Calculated properties

| compound | system | method | remark | core-level C 1s binding-energy shift (relative to C bonded to H, 2 C and Mg in gaseous MgCp2) [eV] |
|---|---|---|---|---|
| amorphous SiO2 bearing 4.1 OH groups per square nanometer | C atom (bonded to H, 2 C and Mg; one of 6 alike) of intact adsorbed MgCp2, coverage = 0.69/nm2 | PBEsol ΔSCF on r2SCAN+rVV10 geometries | not checked against measurements; one small patch, and a learned potential made the glass; the surface is metastable, as it has a lower form; partly dissociated, with a bond stretched by over 18% | -1.21 |